Simulation summary

According to HSE, Ge1 Pd2 Si1 Ti2 (Pmc2₁, no. 26) (4/4 SL) has a calculated band gap of 0.0 eV.

At the RPA@r²SCAN level, the Mo-Co-Ni compound Mo₂CoNi (Pmm2, no. 25) shows a formation energy from the elements of 0.0 eV/atom.

According to TM, the Mo-W-Fe compound MoWFe₆ (Amm2, no. 38) (1/1 SL) has a magnetic moment of 1.4 Bohr magnetons per atom.

At the GGA-PBEsol level, the Zr-Ti-Mn-Co compound ZrTiMn₂Co₂ (P4̄m2, no. 115) (2/2 SL) shows a density ρ of 7.919 g/cc, an average nearest-neighbor distance of 2.508 Å, an a-axis length of 4.771 Å, a unit-cell edge length c of 6.760 Å, an avg. distance from Mn to its 6 NNs of 2.386 Å and an avg. distance from Co to its 6 NNs of 2.388 Å.

According to MACE-MPA-0 (machine-learned potential), the Ti-Co-Ir compound Ti₈CoIr (P2₁/m, no. 11) (2/2 SL) has a formation energy from the elements of -0.3 eV/atom.

At the DFT-LDA level, Na2SiO3 (Cmc21) (remark: doubtful) shows a m_h* (harmonic average over directions) of 3.040 m0.

At the DFT-LDA level, Al2 As1 Bi1 Cs2 H2 (P3m1, no. 156) (2/2 SL) (remark: doubtful: the gap is so narrow that the bands may be crossed or inverted) shows a calculated band gap of 0.1 eV.

At the LAK level, the Cu-Sn compound Cu₃Sn (P6₃/mmc, no. 194) shows a mean density of states in a window of roughly ±0.4 eV centred on E_F of 0.252 states/eV per atom.

According to GGA-PBEsol, CoNi3Al2 (Cm) has a mean density of states in a window of roughly ±0.4 eV centred on E_F of 0.874 states/eV per atom, a spin polarisation near the Fermi level of -20.93 % and a maximum local spin moment of 0.838 μ_B.

According to MS1, Au1 Cu2 Fe2 Ni1 Pt2 (P4̄m2, no. 115) (2/2 SL) has a formation energy from the elements of -0.2 eV/atom.

According to BEEF-vdW, the Nb-Ta-Mo compound Nb₃Ta₂Mo₂ (R3̄m, no. 166) has a volume per atom of 17 Å³/atom.

At the GGA-PBEsol level, the Nb-Ir compound NbIr₃ (P6₃/mmc, no. 194) shows a mean density of states in a window of roughly ±0.4 eV centred on E_F of 0.408 states/eV per atom.

At the BLYP level, Nb2Pd3Pt3 (Pmmm) (1 + 1 superlattice) shows a mean density of states in a window of roughly ±0.4 eV centred on E_F of 0.538 states/eV per atom.

At the LAK level, the Sr-Mg-Cu-Au compound Sr₂Mg₄CuAu (Amm2, no. 38) (1/1 SL) shows a calculated band gap of 0.0 eV.

At the r²SCAN level, the Rh-Sn-Pb compound RhSnPb (Pba2, no. 32) (2/2 SL) shows a mean density of states in a window of roughly ±0.4 eV centred on E_F of 0.414 states/eV per atom.

At the MACE-MPA-0 (machine-learned potential) level, the Ti-Sn-Pb compound Ti₆SnPb (P3̄, no. 147) (3/3 SL) shows a volume per atom of 18 Å³/atom.

According to GGA-PBEsol, the Pt-Au-Ni-Ga compound PtAuNiGa (P4/mmm, no. 123) (2/2 SL) has a formation energy from the elements of -0.3 eV/atom.

According to r²SCAN, Ba1 Mg1 Si2 Sr1 Zn1 (Pmm2, no. 25) (1/1 SL) has a density ρ of 3.996 g/cc, an average nearest-neighbor distance of 2.914 Å, an a-axis length of 4.478 Å, a unit-cell edge length b of 4.499 Å, a unit-cell edge length c of 7.648 Å and an avg. distance from Mg to its 4 NNs of 2.722 Å.

At the MACE-MPA-0 (machine-learned potential) level, As2 Cu2 S1 Se1 (P2₁/c, no. 14) (2/2 SL) shows a Voigt–Reuss–Hill shear modulus of 19.46 GPa, a Hill Young's modulus E_H of 52.20 GPa, a polycrystalline Poisson's ratio ν (Hill average) of 0.341, a polycrystalline P-wave velocity of 3.980 km s⁻¹, an isotropic aggregate V_S of 1.955 km s⁻¹ and an elastic Debye temperature θ_D of 236.6 K.

According to GGA-PBEsol, the zirconium indium nitride Zr₂InN (R3̄m, no. 166) has a volume per atom of 17 Å³/atom.

According to MGGAC, the Nb-Zn-Tl compound NbZn₂Tl (P4/mmm, no. 123) has a R(589 nm) of 47.01 %, a 589 nm refractive index of 3.859, an Im(ñ) at 589 nm of 2.349, a 193 nm refractive index of 1.240 and an Im(ñ) at 193 nm of 3.120.

At the MACE-MPA-0 (machine-learned potential) level, B1 Nb2 Si1 (P6₃/mmc, no. 194) shows a B_0 of 139 GPa.

At the WC level, Ag2AuIn (P3m1) shows a calculated band gap of 0.0 eV.

At the HSE level, Mg4NiPdAl2 (P-6m2) (1 + 1 superlattice) shows a formation energy from the elements of -0.4 eV/atom.